According to GGA-PBEsol, ordered TiIn$_{0.5}$Al$_{0.5}$ in I$\bar{4}$m2 has a formation energy of -0.26 eV per atom.

According to r²SCAN, SnZnZr$_{4}$C$_{2}$ in P$\bar{6}$m2 has a formation energy of -0.77 eV per atom.

According to PET-OMat-S (machine-learned potential), Mo$_{3}$CrV$_{6}$ in Amm2 has a formation energy of -0.08 eV per atom.

According to HSE06, TaNb$_{5}$AsBi$_{5}$ in Imm2 (remark: doubtful: it includes the strain energy of another functional's geometry) has a formation energy of 0.10 eV per atom.

At the GGA-PBEsol level, AgCsC$_{2}$ in P4/mmm shows a formation energy of 0.43 eV per atom.

At the GGA-PBEsol level, CdHgZn2S4 in I-42m shows a formation energy of -0.61 eV per atom.

At the r²SCAN+D3(BJ)-ATM level, Pd5ZnAs in P4/mmm shows a formation energy of -0.44 eV per atom.

According to GGA-PBEsol, CuGe$_{2}$Te$_{3}$ in Imm2 has a formation energy of -0.03 eV per atom.

According to HSE06, Zn$_{3}$LiRbO$_{4}$ in Cm has a formation energy of -1.55 eV per atom.

According to PET-MAD-S 1.6 (machine-learned potential), PoAl$_{2}$S$_{4}$ in I4/m has a formation energy of -0.94 eV per atom.

At the r²SCAN level, Zn$_{3}$LaSi in I4mm shows a formation energy of -0.50 eV per atom.

According to r²SCAN+D4, AuRb$_{4}$I$_{2}$Cl in P2/m has a formation energy of -1.54 eV per atom.